With B3LYP-D4/C-PCM with no outer waters, we obtain for aqueous-phase [Si(C4H4O6)(OH)3]− (trigonal bipyramidal, singlet, ligand bound by 1 alcohol O and 1 carboxyl O, protonated at alcohol O and carboxyl O; ligand, in any protonation state: L-tartrate) a bond length from Si to the ligand's alcohol O of 1.698 Å, a d(Si–O_carboxyl) of 1.935 Å, a minimum silicon–oxygen bond length to an OH ligand of 1.670 Å and a longest Si–OH bond length of 1.709 Å.

With B3LYP-D4/C-PCM with no outer waters, we obtain for the Si(C4H3O5)(OH)3²⁻ ion in water solution (tetrahedral, singlet, ligand bound by 1 alcohol O; ligand, in any protonation state: L-malate) a bond length from Si to the ligand's alcohol O of 1.636 Å, a minimum silicon–oxygen bond length to an OH ligand of 1.632 Å and a longest Si–OH bond length of 1.649 Å.